r2SCAN run on Σ33 (441)[1-10] symmetric tilt grain boundary in rock-salt TiN (remark: not checked against measurements) finished: ideal work of separation = 3.75 J m⁻²
PBEsol run on the (310) twin boundary in monoclinic HfO2 (remark: not checked against measurements; a lower structure may exist) finished: ideal work of separation = 2.57 J m⁻²